Simulation summary

F-terminated Si(100)-(2×1) (one F per dimer atom), recoil ejection of F from the surface, fluorine at the very top of the slab, attached through 1 F–Si bond, recoiling perpendicularly outward, 0 K, 1.18 nm² cell by r2SCAN molecular dynamics (remark: not checked against measurements) -> residual outward E$_{k}$ of escaped F (est., E$_{recoil}$ = 6.914 eV) 0.19 eV, residual outward E$_{k}$ of escaped F (est., E$_{recoil}$ = 8.305 eV) 1.87 eV